Calculated properties

When Mg8Pb3Ge (space group Pm-3m) is calculated with PET-OMAD-S (machine-learned potential), the modulus of rigidity (Hill average) is 26.67 GPa, the VRH-averaged elastic modulus E is 63.87 GPa, the Γ-point frequency of the computational cell's topmost phonon branch is 270.7 cm-1, the E_mix (ref. Mg₂Pb and Mg₂Ge, both Fm3̄m) is 13.79 meV atom⁻¹, the ν_VRH is 0.197 and the polycrystalline longitudinal sound velocity is 3.808 km/s.
When PTa (space group I4₁md) is calculated with PET-OMAD-S (machine-learned potential), the modulus of rigidity (Hill average) is 109.4 GPa, the VRH-averaged elastic modulus E is 278.0 GPa, the elastic constant C11 is 339.6 GPa, the elastic constant C12 is 168.5 GPa, the elastic constant C13 is 137.9 GPa and the elastic constant C33 is 271.4 GPa.